DFT results

Task: estimate the r²SCAN result for TaNbPd6 (space group Pmm2) (1 + 1 superlattice).
Answer: electronic density of states near the Fermi level (within about 0.4 eV) 0.524 states/eV per atom

Task: estimate the PBEsol result for MnVFeSi (space group Pmm2, orthorhombic) ((2+2) SL) (remark: doubtful).
Answer: electronic density of states near the Fermi level (within about 0.4 eV) 1.069 states/eV per atom, spin polarization near the Fermi level 13.57 % and maximum local spin moment 2.129 μB

Q: What does PET-OMat-S (machine-learned potential) give for LaPd2SbAs (space group P4/nmm, tetragonal)?
A: The Hill shear modulus is 19.90 GPa, the Young's modulus E in the Hill approximation is 55.93 GPa, the elastic stiffness constant C11 is 130.1 GPa, the elastic stiffness constant C12 is 77.72 GPa, the elastic stiffness constant C13 is 82.56 GPa and the elastic stiffness constant C33 is 143.3 GPa.

Q: What does r²SCAN give for Y2ZnMg (space group P4/mmm, tetragonal)?
A: The formation enthalpy is -0.26 eV/atom.

Task: estimate the PBEsol result for Cr2Co2SiGe (space group P-3m1, trigonal) ((2+2) SL).
Answer: electronic density of states near the Fermi level (within about 0.4 eV) 1.078 states/eV per atom, spin polarization near the Fermi level 23.93 % and maximum local spin moment 1.757 μB

Q: What does PBEsol give for Rb2CuAuC4 (space group P4/mmm, tetragonal) ((1+1) SL) (remark: doubtful: two programs disagree under PBEsol)?
A: The refractive index at 589 nm is 2.849 and the optical constant k at λ = 589 nm is 0.470.

Q: What does MACE-MPA-0 (machine-learned potential) give for NbWIr6 (space group P-3m1, trigonal) ((2+2) SL)?
A: The volume is 14.9 Å^3/atom.

Q: What does r2SCAN+D4 give for Al2Se3 (space group Imm2)?
A: The formation enthalpy is -0.99 eV/atom.
In the lab, Al2Se3 (phase not stated) shows a formation enthalpy of -542.7 kJ/mol, or -1.125 eV/atom (298 K).

Q: What does PBEsol give for LaYPt4Ga4 (space group P4mm, tetragonal) ((1+1) SL)?
A: The formation enthalpy is -0.97 eV/atom.

Q: What does r2SCANh give for TiSnO4 (space group Pca2_1, orthorhombic) ((2+2) SL)?
A: The theoretical band gap Eg is 4.10 eV.

Task: estimate the PBEsol result for YLuCr2O8 (space group Pmma, orthorhombic) ((2+2) SL).
Answer: formation enthalpy -2.68 eV/atom

Task: estimate the PBEsol result for palladium silicide (space group Fm-3m, cubic).
Answer: formation enthalpy -0.66 eV/atom
When Pd2Si (P-62m) is measured, the formation enthalpy is -240 kJ/mol (298 K).